Computed values

[rev-vdW-DF2] β-Si3N4(0001) functionalized with NH2 at 6.0/nm² and NH at 6.0/nm², band of the rock of NH2 bonded to Si (3 modes per cell) at the reacting site before the step N-H* + SiPh(OMe)3 → N-SiPh(OMe)2* + MeOH, 1.5 nm² supercell (remark: not checked against measurements): out-of-plane IR intensity per cell = 3.7 km/mol
[DD-PBE0 on HSE06 geometries] alpha-Al2O3 [R-3c], complex formed by an yttrium dopant on an aluminum site and an oxygen interstitial, +2 charge state, S = 1, near-C1 symmetry: integrated spin density summed over all Al sites = -0.02 electrons, integrated spin density summed over all O sites = 2.01 electrons, integrated spin density summed over all Y sites = 0.00 electrons
[DFT (r2SCAN)] in-plane migration of the F interstitial along the Σ3 (112)[1-10] symmetric tilt boundary of CsCl-structure RhAl (remark: not checked against measurements): segregation energy relative to the same defect in bulk RhAl (negative = favourable) = -1.49 eV
[DFT (r2SCAN)] near-interface Ge dangling bond with two Si and one Ge back-bonds at SiO2 on strain-relaxed Si0.5Ge0.5(001), 0.9 Å into the Si0.5Ge0.5 from interface 1, total charge -1, reaction: Ge-H + H in a bond of the channel → bare Ge + H2 (remark: one path at one site in one model; the bonds that change differ from those named; only H's modes are counted; the same calculation in HSE06 missed its lab check): ZPE correction to the forward barrier (H) = -0.054 eV, zero-point energy correction to the forward activation energy, with deuterium = -0.039 eV, ZPE(transition state) − ZPE(final state) for hydrogen = -0.046 eV, zero-point energy correction to the reverse barrier for deuterium = -0.032 eV, ZPE correction to the reaction energy (H) = -0.009 eV, reaction-energy shift from zero-point motion for ²H = -0.006 eV
[DFT (r2SCAN)] ordered Mg0.5Zn0.5O [Pmc21], molybdenum dopant on a zinc site, ordered phase of the alloy: distance between Mo and its nearest neighbor O in the +4 charge state = 1.80 Å, off-center displacement of Mo (charge state +4) = 0.24 Å, distance between Mo and its nearest neighbor O in the +3 charge state = 1.80 Å, off-center displacement of Mo (charge state +3) = 0.28 Å, distance between Mo and its nearest neighbor O in the +2 charge state = 1.93 Å, off-center displacement of Mo (charge state +2) = 0.29 Å
[LAK on r2SCAN geometries] amorphous GaZnO_x (Ga/Zn = 1/5), Zn atom (bonded to 4 O; 3.88 Å from the defect) at interstitial H (charge -1; as H on metal; nearest metals Zn at 1.6 Å, Zn at 1.7 Å, Zn at 2.7 Å, Zn at 2.9 Å and Zn at 3.0 Å) (remark: such values missed their lab check; a learned potential made the glass; usually not the lowest form at this charge; includes a lasting rearrangement of the glass): C_Q (e²qQ/h) of ⁶⁷Zn = 29.6 MHz
[RPBE on r2SCAN geometries] RuSi [Pm-3m], Al on Si's site (remark: not checked against measurements): defect formation energy of dissolved Al, chemical potentials fixed by bulk Al and bulk Si = -0.63 eV
[hybrid DFT (HSE06)] 4H-SiC, iridium dopant on a silicon site, 4H polytype, charge 0, spin 1/2, on the hexagonal site of Si, about Cs symmetry, nucleus: Si with 4 C at 1.88 to 1.90 Å, 3.1 Å from the atom with the most spin, mean of 2 alike (remark: the isotropic part lacks core polarization): Si-29 contact hyperfine constant = -12.1 MHz, A_dip(²⁹Si) (A∥ = A_iso + 2A_dip) = -0.78 MHz
[rev-vdW-DF2//r2SCAN+rVV10] clean Ru(0001), reaction TiCl3* → TiCl2* + Cl* (further dissociation; following TiCl4 → TiCl3* + Cl*; the grafted Ti is bonded to three Ru of the surface), surface cell area 1.01 nm² (remark: not checked against measurements; a higher saddle may lie on the way; the forward barrier counts from a state in which a bond has already changed; the saddle covers only a later part of the step; the saddle covers only part of the step; the starting surface has a lower form): reverse activation energy = 0.23 eV
[ωB97M-V with measured sublimation enthalpies and rev-vdW-DF2's formation energy of the solid] reaction 5 AlH3(N(CH3)3)(g) + 2 NiCp(NO)(g) → Ni2Al3(s) + 2 AlCp(g) + 5 N(CH3)3(g) + 5/2 H2(g) + 2 NH3(g) + 2 H2O(g) (remark: this method missed its lab check): reaction enthalpy at 298 K = -10.31 eV
[DD-RSH-CAM] GeAsSe [Pnna], oxygen interstitial defect (remark: a lower state may be missing; the guest may have taken a host atom's site; this method missed its lab check): q_max (stable charge states) = 2 e
[HSE06+rVV10 on r2SCAN+rVV10 geometries] Nb single atom on defective free-standing 1H-WS2 monolayer with a seven-atom vacancy (1 W + its 6 S neighbours) (remark: not checked against measurements; the empty opening is metastable; leaving the opening costs more): out-of-plane migration barrier through the layer from the landing site = 0.22 eV